Computed values

Crystal  System  Theory  Remark  Result
plasma-free ALD of Co from cobaltocene and O2 on Co(0001)  doses: 10 Pa for 2 s then 100 Pa for 10 s, with 5 s purges  a mean-field microkinetic model on optB88-vdW//rev-vdW-DF2 (worse than guessing on published processes)  this model missed its lab check; the growth of metal is probably false, as such processes give oxides; the model has no sink for the precursor's carbon, so any that stays limits growth; no growth of Co, with solid Co3O4 favoured; that may be false, as this functional puts deposition too far uphill  net per-cycle Co growth at 100 °C 0.00 atoms/nm²; net per-cycle Co growth at 200 °C 0.00 atoms/nm²
CoSi2 growth by thermal ALD from cobalt acetylacetonate, Co(acac)2, followed by SiHCl3 and finally H2 on a CoSi2(110) surface terminated by both Co and Si  doses: 10 Pa for 2 s then 100 Pa for 10 s then 100 Pa for 10 s, with 5 s purges, acac: acetylacetonate  a mean-field microkinetic model on rev-vdW-DF2 (worse than guessing on published processes)  this model missed its lab check; the model has no sink for the precursor's carbon, so any that stays limits growth; some by-products' volatility is assumed; saturation is unsure, as dense layers rebuild the surface; no growth of CoSi2, with solid C favoured; that may be false, as this functional puts deposition too far uphill  net per-cycle Co growth at 200 °C 0.00 atoms/nm²; net per-cycle Si growth at 200 °C 0.00 atoms/nm²